With ωB97M-V//r²SCAN+rVV10, we obtain for O2 on an aminated monoclinic HfO2(001) slab with 3.8 bridging NH2 and 3.8 bridging OH per nm² (undissociated, 0.95 molecules/nm²) (remark: not checked against measurements; the surface is metastable, as it has a lower form) a binding energy to the surface (negative if bound) of -0.19 eV.